Simulation summary

r²SCAN+rVV10 run on Mg(ClO2)2·6H2O (#137) finished: density ρ = 1.68 g cm⁻³, decomposition energy (negative if stable) = 91 meV per atom, E_coh per atom = 3.43 eV/atom [observed: Mg(ClO2)2(H2O)6 (phase not stated): density = 1.619 g/cm³]
r²SCAN+rVV10 run on AgAuS (C2/c) finished: density ρ = 9.16 g cm⁻³, E_coh per atom = 3.44 eV/atom [observed: AgAuS (petrovskaite): density = 9.44 g/cm³ (X-ray density)]
r²SCAN run on AuSn2 (#205) finished: density ρ = 9.56 g cm⁻³, E_coh per atom = 3.37 eV/atom, density of states at the Fermi energy = 0.602 per eV per atom [observed: AuSn2 (ε, orthorhombic, Pbca): density = 10.07 g/cm³]
r²SCAN run on Na3Cr2H9 (#160) finished: density ρ = 1.97 g cm⁻³, E_coh per atom = 2.38 eV/atom
r²SCAN run on Tl3TaSe4 (#217) finished: density ρ = 7.27 g cm⁻³, decomposition energy (negative if stable) = -61 meV per atom, E_coh per atom = 3.75 eV/atom
r²SCAN run on Ti4SiB (#125) finished: density ρ = 4.55 g cm⁻³, decomposition energy (negative if stable) = 107 meV per atom, E_coh per atom = 5.50 eV/atom, density of states at the Fermi energy = 0.65 per eV per atom
r²SCAN run on LaCrAsO (P4/nmm) finished: density ρ = 6.19 g cm⁻³, decomposition energy (negative if stable) = -25 meV per atom, E_coh per atom = 5.31 eV/atom, density of states at the Fermi energy = 0.51 per eV per atom
r²SCAN+rVV10 run on HeAlF3 (#189) finished: density ρ = 2.87 g cm⁻³, decomposition energy (negative if stable) = 43 meV per atom, E_coh per atom = 4.36 eV/atom
r²SCAN run on Na4OI2 (#139) finished: density ρ = 3.50 g cm⁻³, decomposition energy (negative if stable) = -7 meV per atom, E_coh per atom = 2.84 eV/atom
r²SCAN run on NbMn6Ir6 (Cmmm) finished: density ρ = 14.04 g cm⁻³, decomposition energy (negative if stable) = 38 meV per atom, E_coh per atom = 5.73 eV/atom, density of states at the Fermi energy = 0.37 per eV per atom
r²SCAN+U run on MnVO3 (#9) finished: density ρ = 4.92 g cm⁻³
r²SCAN run on PrAg4Zn (#160) finished: density ρ = 9.05 g cm⁻³, decomposition energy (negative if stable) = -9 meV per atom, density of states at the Fermi energy = 0.39 per eV per atom
r²SCAN run on Cu2ZnSnS4 (I-4) finished: density ρ = 4.60 g cm⁻³, decomposition energy (negative if stable) = 1 meV per atom, E_coh per atom = 3.62 eV/atom [observed: density = 4.6 g/cm³ (tetragonal)]
r²SCAN run on Y6NiGa2 (#71) finished: density ρ = 5.19 g cm⁻³, decomposition energy (negative if stable) = 25 meV per atom, E_coh per atom = 4.32 eV/atom, density of states at the Fermi energy = 0.57 per eV per atom
r²SCAN+rVV10 run on Cu3PtTe2I3 (#164) finished: density ρ = 7.17 g cm⁻³, decomposition energy (negative if stable) = 12 meV per atom, E_coh per atom = 3.36 eV/atom, density of states at the Fermi energy = 0.31 per eV per atom
r²SCAN run on BaCu2PdO4 (#123) finished: density ρ = 5.83 g cm⁻³, E_coh per atom = 4.35 eV/atom, density of states at the Fermi energy = 0.265 per eV per atom
r²SCAN run on Li13Ni2N5 (#164) finished: density ρ = 2.14 g cm⁻³, decomposition energy (negative if stable) = -8 meV per atom, E_coh per atom = 3.12 eV/atom
r²SCAN run on SrPdAs (P63/mmc) finished: density ρ = 6.28 g cm⁻³, decomposition energy (negative if stable) = -48 meV per atom, E_coh per atom = 4.00 eV/atom, density of states at the Fermi energy = 0.61 per eV per atom
r²SCAN run on Cs2AgCuF6 (#139) finished: density ρ = 5.61 g cm⁻³, decomposition energy (negative if stable) = -22 meV per atom, E_coh per atom = 3.58 eV/atom
r²SCAN run on TiVNi (#63), no spin finished: density ρ = 6.47 g cm⁻³, E_coh per atom = 4.88 eV/atom, density of states at the Fermi energy = 1.469 per eV per atom
r²SCAN run on CoSbAs (#14) finished: density ρ = 8.05 g cm⁻³, decomposition energy (negative if stable) = -11 meV per atom, E_coh per atom = 3.59 eV/atom
r²SCAN run on Fe4CuAl8 (#139) finished: density ρ = 5.13 g cm⁻³, decomposition energy (negative if stable) = 4 meV per atom, E_coh per atom = 4.19 eV/atom, density of states at the Fermi energy = 0.13 per eV per atom
r²SCAN+rVV10 run on BaSc2ZrS6 (P312) finished: density ρ = 3.17 g cm⁻³, decomposition energy (negative if stable) = 27 meV per atom, E_coh per atom = 5.67 eV/atom
PBE run on K2AgBi (I4/mmm) finished: density ρ = 3.69 g cm⁻³, decomposition energy (negative if stable) = 133 meV per atom, E_coh per atom = 1.91 eV/atom, density of states at the Fermi energy = 0.03 per eV per atom
r²SCAN run on LaCuIn (#189) finished: density ρ = 7.47 g cm⁻³, E_coh per atom = 3.87 eV/atom, density of states at the Fermi energy = 0.55 per eV per atom
r²SCAN run on Fe3Ni (P4/mbm) finished: density ρ = 8.07 g cm⁻³, decomposition energy (negative if stable) = 75 meV per atom, E_coh per atom = 4.65 eV/atom, density of states at the Fermi energy = 0.70 per eV per atom
r²SCAN run on ferrielectric CuInP2S6 finished: density ρ = 3.26 g cm⁻³, decomposition energy (negative if stable) = 0 meV per atom, E_coh per atom = 3.53 eV/atom
r²SCAN run on RbLaHf2O6 (#155) finished: density ρ = 8.07 g cm⁻³, E_coh per atom = 6.92 eV/atom
r²SCAN run on γ-Li3BN2 finished: density ρ = 1.79 g cm⁻³, decomposition energy (negative if stable) = -200 meV per atom, E_coh per atom = 4.37 eV/atom [observed: Li3BN2 (α, tetragonal, P42212): density = 1.75 g/cm³ (experimental density)]
r²SCAN run on CuFeS2 (#2) finished: density ρ = 4.17 g cm⁻³, E_coh per atom = 4.09 eV/atom [observed: CuFeS2 (chalcopyrite, I-42d): density = 4.283 g/cm³]
vdW-DF3-opt2 run on PdSeS (Pca21) finished: density ρ = 5.96 g cm⁻³, decomposition energy (negative if stable) = 36 meV per atom
r²SCAN run on Sc2Hf2ZrPt5 (#63) finished: density ρ = 13.41 g cm⁻³, decomposition energy (negative if stable) = 15 meV per atom, E_coh per atom = 6.73 eV/atom, density of states at the Fermi energy = 0.60 per eV per atom